First-principles data

| compound | symmetry | case | method | remark | surface energy [J/m²] | measured |
|---|---|---|---|---|---|---|
| TaNbP2 | P-6m2 | (11-20) surface, 6.6 Å film | DFT-PBEsol | - | 2.69 | - |
| (111)-oriented δ′-Al3Li surface | - | 9.3 Å film | LDA (VWN) | doubtful: it includes the strain energy of another functional's geometry | 0.93 | - |
| mohite (dicopper tin trisulfide) | - | (010) facet, 5.7 Å film | PBE+D3 | doubtful: it includes the strain energy of another functional's geometry | 0.69 | - |
| (10-10)-oriented 2H-zinc monoselenide surface | - | 14.0 Å film | DFT-PBE | - | 0.28 | ZnSe (F-43m): surface energy = 0.6 J/m² ((110) face, fracture energy, fracture experiments) |
| (100)-oriented NbSi2Ti surface | #71 | 3.6 Å film | PW91 | doubtful: it includes the strain energy of another functional's geometry | 1.98 | - |
| (010)-oriented Al3Cu surface | #12 | 7.0 Å film | DFT-PBE | doubtful: it includes the strain energy of another functional's geometry | 1.08 | - |
| (100)-oriented GeLaO8SiTa surface | #119 | 10.4 Å film | rSCAN | doubtful: it includes the strain energy of another functional's geometry | 0.72 | - |
| (10-10)-oriented HfN3Zr2 surface | #164 | 5.5 Å film | DFT-PBEsol | - | 2.90 | - |
| (10-10)-oriented C3NbTa2 surface | #164 | 8.1 Å film | DFT-PBE | doubtful: it includes the strain energy of another functional's geometry | 3.43 | - |
| HfTiO4 (hafnium titanate) | #11 | (010) facet, 5.5 Å film | SevenNet-l3i5 (machine-learned potential) | - | 0.89 | - |
| (001)-oriented rock salt silver monochloride surface | #225 | 10.9 Å film | DFT-PBEsol | - | 0.19 | - |
| orthorhombic MnP | Pnma | (001) surface, 5.8 Å film | DFT-PBE | - | 1.94 | - |
| In3P2As | Imm2 | (010) surface, 6.4 Å film | RPBE | - | 0.53 | - |
| aurostibite (gold diantimonide) | - | (001) facet, 13.6 Å film | r2SCAN+D4 | doubtful: it includes the strain energy of another functional's geometry | 0.54 | - |
| (100)-oriented IrRu3 surface | #44 | 4.0 Å film | PET-OMAD-S (machine-learned potential) | - | 3.47 | - |
| (11-20)-oriented Fe2SeTe surface | #187 | 7.8 Å film | DFT-PBE | doubtful: it includes the strain energy of another functional's geometry | 0.91 | - |